compound; case; functional; remark; result
am-Ga2O3; "Ga atom (bonded to 5 O; 3.62 Å from the defect) at interstitial H (charge +1; as a hydroxyl; nearest metals Ga at 2.5 Å, Ga at 2.5 Å, Ga at 2.6 Å, Ga at 2.8 Å and Ga at 2.8 Å)"; HSE06 on r²SCAN geometries; "such values missed their lab check; a learned potential made the glass"; C_Q(⁷¹Ga) 28.3 MHz
amorphous Ga-Zn oxide (Ga:Zn = 2:1); "Ga atom (bonded to 4 O; 3.05 Å from the defect) at interstitial H (charge +1; as a hydroxyl; nearest metals Ga at 2.3 Å, Zn at 2.6 Å, Zn at 2.6 Å, Ga at 3.1 Å and Zn at 3.1 Å)"; r²SCAN; "such values missed their lab check; a learned potential made the glass"; "C_Q(⁷¹Ga) 11.8 MHz; asymmetry parameter η of the electric field gradient tensor 0.80"
amorphous gallium-zinc oxide (5:1 Ga:Zn); "Ga atom (bonded to 4 O; 3.56 Å from the defect) at interstitial H (charge +1; as a hydroxyl; nearest metals Ga at 2.4 Å, Ga at 2.4 Å, Ga at 2.6 Å, Zn at 2.7 Å and Zn at 3.1 Å)"; r²SCAN; "such values missed their lab check; a learned potential made the glass"; "C_Q(⁷¹Ga) 20.8 MHz; asymmetry parameter η of the electric field gradient tensor 0.26"
amorphous oxide with a metal composition of In:Ga:Zn = 1:4:1; "Ga atom (bonded to 4 O; 3.84 Å from the defect) at interstitial H (charge -1; as H on metal; nearest metals Ga at 1.8 Å, In at 1.9 Å, Ga at 2.8 Å, Ga at 3.0 Å and Zn at 3.2 Å)"; HSE06 on r²SCAN geometries; "such values missed their lab check; a learned potential made the glass; usually not the lowest form at this charge"; C_Q(⁷¹Ga) -12.0 MHz
amorphous indium-gallium oxide (1:5 In:Ga); "Ga atom (bonded to 4 O; 3.40 Å from the defect) at an O vacancy with two H 3.9 and 4.1 Å away (charge 0; as two H on metals; the missing O was bonded to 3 Ga; the metals nearest to the vacant site are Ga at 2.1 Å, Ga at 2.1 Å, Ga at 2.8 Å, Ga at 2.9 Å and Ga at 2.9 Å)"; HSE06 on r²SCAN geometries; "such values missed their lab check; a learned potential made the glass; includes a lasting rearrangement of the glass"; C_Q(⁷¹Ga) -13.6 MHz
amorphous gallium-zinc oxide (1:1 Ga:Zn); "Ga atom (bonded to 4 O; 3.79 Å from the defect) at an O vacancy holding two H (charge 0; as two H on metals; the missing O was bonded to 2 Ga and 1 Zn; nearest metals Ga at 1.8 Å, Ga at 2.1 Å, Zn at 2.1 Å, Ga at 3.5 Å and Zn at 3.7 Å)"; LAK on r²SCAN geometries; "such values missed their lab check; a learned potential made the glass"; C_Q(⁷¹Ga) 21.4 MHz